crystal, symmetry, method, result
Ag3TaSe3S, "R3m, no. 160", r2SCAN+rVV10 and r2SCAN, elastic constant (C11) 35.6 GPa; elastic constant (C12) 15.2 GPa; elastic constant (C13) 20.9 GPa; elastic constant (C33) 35.0 GPa; elastic constant (C44) 15.3 GPa; elastic constant (C14) 6.6 GPa
La3MgAlS7, P63, r2SCAN meta-GGA, elastic constant (C11) 110 GPa; elastic constant (C12) 35.8 GPa; elastic constant (C13) 46.0 GPa; elastic constant (C33) 66.3 GPa; elastic constant (C44) 37.1 GPa